Computed values

crystal	space group	system	method	density of states within about 0.4 eV of the Fermi level [states/eV per atom]
CN2Nb2Ta	P3m1, No. 156	B on the C site (site 1 of 2), 1 in 8	DFT-PBEsol	0.328